DFT results

DFT-LDA gives Ga₂Sb (gallium antimonide) (P6₃/mmc) (uniaxial ε_[0001] = +2.4%, ε⊥ = 0) a density of states within about 0.2 eV of the Fermi level of 0.418 states/eV per atom.
PBEsol+SOC gives VS₂ (vanadium sulfide) (R3̄m) (+1.6% equibiaxial strain in (0001)) a density of states within about 0.2 eV of the Fermi level of 0.641 states/eV per atom, a largest spin moment on one atom of 0.418 μB and a largest orbital moment on one atom, in size of 0.005 μB.